First-principles data

* bare Ru(0001) surface, inhibitor layer of phenylphosphonic acid (bound by PhPO3H2 → PC6H6O3* + ½ H2), 1.57 nm² cell: RPBE//r²SCAN+rVV10 (remark: r2SCAN+rVV10 missed its lab check on layers' densities and losses) saturation uptake per unit area, until sites run out or further molecules gain over 2.0 eV less than the first 1.9 molecules per nm²
* free pair of neutral hydrogen and mercury atoms, lowest electronic state found, spin-unrestricted: scalar-relativistic r²SCAN 2M_S at R = 0.07 Å 1, 2M_S at R = 0.1 Å 1, 2M_S at R = 0.125 Å 1, 2M_S at R = 0.15 Å 1, 2M_S at R = 0.2 Å 1, 2M_S at R = 0.25 Å 1
* monoclinic P21/c HfO<sub>2</sub> with 3.12% cation-site Ba doping and 1.56% of O sites vacant for charge compensation, clamped to the polar phase's (111) plane at -2% biaxial strain, in its own lowest orientation, one quasi-random Hf31BaO63 cell: PBEsol (remark: not checked against measurements; the monoclinic phase is strongly distorted) shortest lattice parameter of the pseudocubic cell 5.053 Å, intermediate pseudo-cubic cell parameter 5.137 Å, long-axis lattice parameter of the pseudocubic cell 5.348 Å
* fragmentation of adsorbed CCHCHCHCHC into CHCHCHC and CHC adspecies on Si-terminated TiSi<sub>2</sub>(111), Strukturbericht C54: optB88-vdW//rev-vdW-DF2 (remark: not checked against measurements; the surface itself rearranges) ΔE<sub>rxn</sub> (species adsorbed separately) 0.35 eV
* the transition state of the gas-phase ligand exchange RhCp(CO)2 + Al(CH3)3 → Rh(CH3)(CO)2 + Al(CH3)2Cp, singlet path: ωB97X-D3(BJ) breaking Rh–C bond length 2.22 Å, Mayer bond order of the breaking Rh–C bond 0.87, breaking Al–C bond length 2.29 Å, Mayer bond order of the breaking Al–C bond 0.38, distance between the Rh and C atoms of the bond being made 2.16 Å, Rh–C Mayer bond order (forming bond) 0.72
* bare TiN(100) surface, reaction PhNMe2 → C8H10N* + H* (by C-H scission, with the H going to the surface's N; PhNMe2 = N,N-dimethylaniline), 1.16 nm² cell: r²SCAN+rVV10 d<sub>TS</sub>(H–N) of the bond formed in the reaction 1.26 Å, d<sub>TS</sub>(C–H) of the bond cleaved in the reaction 1.56 Å, TS imaginary frequency (lower bound) 1251 1/cm
* α-cristobalite SiO<sub>2</sub>(101) with a surface NH<sub>2</sub> density of 4.9 nm⁻², gain peak (mostly the C-H stretch of CH2 bonded to C and N) in the infrared difference spectrum (after less before, reacting groups only, field normal to the surface, 20 cm-1 line width) of the step N-H* + Hf(NEtMe)4 → N-Hf(NEtMe)3* + HNEtMe, 1.6 nm² cell: r²SCAN+rVV10 (remark: not checked against measurements; one of several forms of this termination; the product may have lower forms) increase in infrared intensity per cell (equivalent single line of the same height) 27 km/mol
* gas-phase reaction CH2C(NH2)NH2 → CH2CNH2 + NH2: a collision-limit estimate on ωB97M-V//PBE0-D3(BJ) with Lindemann falloff (remark: not checked against measurements) log k upper limit (base 10, k in s⁻¹) at 300 °C and 100 Pa N<sub>2</sub> -19.2
* Zn-doped polar orthorhombic ZrO<sub>2</sub> (Pca2₁) with Zn on 9.38% of cation sites and charge-compensating vacancies on 4.69% of O sites, stress-free, one quasi-random Zr29Zn3O61 cell, single domain, axis 1 the long one and 3 along the polarization as counted from fluorite: LDA (remark: not checked against measurements) e33 piezoelectric coefficient -1.10 C/m², e31 piezoelectric coefficient -0.40 C/m², e32 piezoelectric coefficient -1.34 C/m², e15 piezoelectric coefficient -0.08 C/m², e24 piezoelectric coefficient 0.70 C/m²
* bare Mo(110) surface, reaction HfCpCl3 → C5H4Cl3Hf* + H* (by C-H scission; HfCpCl3 = trichloro(cyclopentadienyl)hafnium), 1.12 nm² cell, gas at 10 Pa: transition-state theory on r²SCAN+rVV10 (remark: this method missed its lab check on sticking probabilities; a lower path may exist; other bonds change too; with estimated vibrations) log10(k_−1/s⁻¹) for the reverse step at 250 °C 5.2, log10 γ (γ = reaction probability per collision) at 250 °C 0.0
* CH<sub>3</sub>NCCH<sub>2</sub> adsorbate on CoSi<sub>2</sub>(111), Si-terminated: optB88-vdW//rev-vdW-DF2 (remark: the same calculation in rev-vdW-DF2 missed its lab check) adsorbate binding energy (negative = attractive) -2.29 eV, reaction energy to form it from the gases CH<sub>4</sub>, NH<sub>3</sub> and H<sub>2</sub> 2.74 eV
* a-InGaZnO<sub>4</sub> cooled at a rate of 3 × 10¹² K/s, Ga atom (neighbours O at 1.79, 1.84, 1.89 and 1.95 Å; H at 2.09 Å; nearest metal Ga at 2.90 Å; 2.09 Å from the defect) at interstitial H (charge 0; as H on metal; nearest metals Zn at 1.8 Å, Ga at 2.1 Å, Ga at 2.4 Å, Ga at 2.6 Å and Ga at 3.3 Å): r2SCAN (remark: a learned potential made the glass; the structure isn't a minimum in HSE06; this form is never the stable one in HSE06) l = 0 component of the spin population in the atom's PAW augmentation sphere -0.006 electrons, p-electron spin moment of the atom within its PAW sphere -0.006 electrons, local d spin magnetization in the PAW sphere 0.006 electrons
* diamond (C), Pd<sub>C</sub> defect, charge +1, 1 unpaired electron: r2SCAN (remark: rough, as its spin state depends on the k-points) Pd-C bond length (4 nearest C atoms) 1.86 Å, Pd–C bond-stretching force constant (4 nearest C neighbours) 25.9 eV/Å²
* gaseous WF2⁻, quartet, anion of: tungsten difluoride: PBE0-D3(BJ)//ωB97X-D3(BJ) (remark: the doublet is spin-contaminated, so the true gap may differ much; a ground state's spin is unsure) E<sub>elec</sub>(S = 1/2) − E<sub>elec</sub>(S = 3/2) 0.20 eV
* free pair of neutral sulfur and nickel atoms, lowest electronic state found, head-on collision, by centre-of-mass energy: scalar-relativistic Hartree-Fock (remark: not checked against measurements) distance of closest approach at 1000 eV 0.4747 Å, distance of closest approach at 3000 eV 0.3188 Å
* Si<sub>2</sub>Cl<sub>6</sub> on the bare RuAl(110) surface, coverage 1.00 per nm², intact: r²SCAN+rVV10 (remark: at best metastable, as a reacted form is lower in r2SCAN+rVV10) min. d(Cl–Ru), adsorbate Cl to surface Ru 2.56 Å, largest Si-Si bond length change upon adsorption 0.041 Å, largest Δr(Si–Cl) upon adsorption 0.030 Å
* borophosphosilicate glass (Si<sub>28</sub>B<sub>6</sub>P<sub>4</sub>O<sub>75</sub>, B:P:Si = 3:2:14), reaction P-O + H2 → P-H + H-O of one molecule with one P-O bond, mean over 3 typical bonds: r²SCAN on r²SCAN+rVV10 geometries (remark: the same calculation in r2SCAN+rVV10 missed its lab check on reaction energies; the glass is a bond-switching model) net reaction energy E<sub>rxn</sub> (reference: molecule in vacuum and empty glass matrix, negative values favorable) 0.49 eV
* La-doped wurtzite AlN with La on 8.33% of cation sites, (0001) film at -3% biaxial strain, one quasi-random Al44La4N48 cell, uniform polarization reversal through the layered hexagonal structure: LDA (remark: not checked against measurements) ferroelectric switching energy barrier 581.5 meV per formula unit, total energy change on polarization reversal with the dopant configuration frozen 0.2 meV per formula unit, P<sub>s</sub> along c (ΔP/2) 143.7 μC/cm²
* 4H-SiC (P63mc), Co on Si's site, on the hexagonal site of Si, net spin 3 μB at charge 0 and 4 μB at charge -1, in a metastable form at charge 0: HSE06 (remark: the spin is unsure) (0/-1) charge transition level above the VBM 0.86 eV, (0/-1) charge transition level below the CBM 2.28 eV
* surface reaction Al(C<sub>2</sub>H<sub>5</sub>)<sub>2</sub>(CH<sub>3</sub>)_ads → Al(C<sub>2</sub>H<sub>5</sub>)<sub>2</sub>_ads + CH<sub>3</sub>_ads on Al<sub>3</sub>Ti(110), Al termination: rev-vdW-DF2 (remark: this method puts whole depositions too far uphill) ΔE<sub>rxn</sub> (species adsorbed separately) -0.10 eV
* N on O's site in amorphous In-Ga oxide (In:Ga = 3:1), mean over sites: HSE06 (relaxed in HSE06) (remark: a learned potential made the glass; not checked against measurements, and a related check on crystals missed) (+1/0) charge transition level below the CBM 0.30 eV, (0/-1) charge transition level below the CBM 0.68 eV, (+1/-1) charge transition level above the VBM 1.82 eV, (+1/0) charge transition level above the VBM 2.03 eV, (0/-1) charge transition level above the VBM 1.65 eV
* W at the Σ5 (210)[001] symmetric tilt grain boundary in fcc Ir, one solute atom per 0.83 nm²: r2SCAN (remark: not checked against measurements; the fracture surfaces are metastable) surface segregation energy from a substitutional site in bulk Ir, solute at its most stable site on either fracture surface (negative if bound) -0.23 eV
* zinc-blende SiGe (F-43m), vacancy of Si next to interstitial F, an ordered alloy, net spin 1 μB at charge 0 and 2 μB at charge -1: r²SCAN + one-dimensional multiphonon theory with HSE06 coupling (remark: the same atoms are lower as another defect; the spin is unsure; from an extrapolated curve; other routes probably dominate; such values missed their lab check badly, and real capture can be far faster) direct MPE electron capture cross section at 300 K (initial charge 0) 2.5e-17 cm²
* the reaction CH3N(C)CH2C(CH2)O* → CH3N(C)CH2C(CH)O* + H* on Ni(111): harmonic transition-state theory on RPBE//rev-vdW-DF2 log10(k<sub>f</sub>/s⁻¹) at 200 °C 6.8, log10(k<sub>f</sub>/s⁻¹) at 300 °C 7.9, log10(k<sub>f</sub>/s⁻¹) at 400 °C 8.7, log10 of the reverse rate constant in s⁻¹ at 300 °C, per site at unit coverages 8.3
* the gas-phase reaction Al(CH3CH(CH2)CH3)2(Me-amd) → Al(CH3CH(CH2)CH3)(Me-amd) + CH3CH(CH2)CH3, Me-amd: N,N'-dimethylacetamidinate: a collision-limit estimate on ωB97M-V//PBE0-D3(BJ) with Lindemann falloff (remark: not checked against measurements) log k upper limit (base 10, k in s⁻¹) at 300 °C and 100 Pa N<sub>2</sub> -11.5
* H<sub>2</sub>F<sub>3</sub>⁻-mediated Si–O bond scission in the SiO<sub>2</sub> model cluster SiF<sub>3</sub>-OSiH<sub>3</sub> in water, 3 further explicit waters, etchant at 1 mol/L, associative path: LC-ωPBE-D3(BJ)/SMD//B3LYP-D4 (remark: this method missed its lab check; the change with temperature is unreliable) base-10 logarithm of the per-bond Eyring rate in s⁻¹ at 80 °C and an etchant concentration of 1 mol L⁻¹ 6.4
* bare Si(100) slab with p(2×2) dimer buckling, surface Si atom (bonded to 3 Si, and to Cl of the adsorbate; 0.4 Å below the adsorbate-free surface's top heavy atom; one of 2 alike) beside intact adsorbed TaCl5, coverage 0.85 per nm²: r²SCAN on r²SCAN+rVV10 geometries (remark: partly dissociated, with a bond stretched by over 18%; at best metastable, as a reacted form is lower) Si Bader charge (ground state) 0.24 e, net Bader charge of the core-ionized silicon atom, core-hole charge included -0.67 e
* one Na atom on free-standing monolayer 1H-MoS2 with one S vacancy in the upper face, at 2% biaxial tension, where it lands from above: r²SCAN+rVV10 (remark: this method missed its lab check) z coordinate relative to the sheet's mid-plane 2.74 Å
* bare monoclinic HfO2(-111), ordered monolayer of the phosphonic acid C2H7O3P (R-PO(OH)2 → RPO3H* + H*, R = ethyl, H* on a surface anion), 4.58 molecules per nm², 2 per cell: rev-vdW-DF2 (remark: this kind of calculation missed its lab check; such changes were mostly too negative; a proton has passed between the heads, so the equation gives their average form) work function shift relative to the uncoated surface, from the vacuum potential step in the absence of band bending -1.36 eV
* gaseous CH2CCO, 10 Pa in 100 Pa of N2: unimolecular rate theory on CCSD(T)//PBE0-D3(BJ) (remark: the same calculation in ωB97M-V missed its lab check on main-group rates; faster routes may be missing) log₁₀ k<sub>uni</sub>,tot (s⁻¹), upper bound for one-step decomposition at T = 100 °C -9.2, log₁₀ k<sub>uni</sub>,tot (s⁻¹), upper bound for one-step decomposition at T = 200 °C -4.7, log₁₀ k<sub>uni</sub>,tot (s⁻¹), upper bound for one-step decomposition at T = 300 °C -1.9, log₁₀ k<sub>uni</sub>,tot (s⁻¹), upper bound for one-step decomposition at T = 400 °C 0.0, temperature where the upper bound to the summed rate of one-step unimolecular decomposition pathways equals 0.01 s⁻¹ 295 °C
* HfSi (Pnma), (111) surface, outer planes as cut: Hf/Si/Hf/Hf at depths of 0.0/0.1/0.4/0.7 Å, axes: 6.9 × 3.8 × 5.2 Å: RPBE//rev-vdW-DF2 (remark: not checked against measurements) surface formation energy (at mid-range chemical potentials) 1.96 J/m²
* perovskite SrTiO<sub>3</sub>/LaAlO<sub>3</sub> (110) superlattice, 2 and 2 cation planes in turn, stress-free, space group P2/m, pseudocubic axes a ≤ b, single domain at 0 K and fixed strain: PBEsol (remark: the same calculation in r2SCAN+rVV10 missed its lab check; omits the quantum motion that keeps real SrTiO3 non-polar) lowest principal value of the static dielectric constant κ 41.8, second-largest principal static dielectric constant 51.6, static dielectric constant ε<sub>s</sub> (largest principal component) 65.8